Simulation summary

Within DFT (PBEsol), a single Mn atom adsorbed on the Pt(111) surface at a biaxial tensile strain of 3% (remark: not checked against measurements) is found to have a hopping diffusion barrier in the easiest direction of 0.163 eV.

an isolated Ti adatom on Rh(111) was studied in r2SCAN+rVV10 (remark: this method missed its lab check on barriers; the slab's magnetism may be an artefact), where its hopping diffusion barrier in the easiest direction equals 0.312 eV.